First-principles data

Compound, Case, Method, Remark, Equilibrium charge state for E_F = E_VBM of a-InGaZn4O7 [e], Charge state of lowest formation energy at the conduction band minimum of amorphous InGaZn4O7 [e]
Sc substituting for Hf near the a-HfO2/a-InGaZn4O7 interface, "0.7 Å into the amorphous HfO2 from interface 1, at a site bonded to 5 O", HISS, one site in one model; shallow levels aren't counted, 1, -1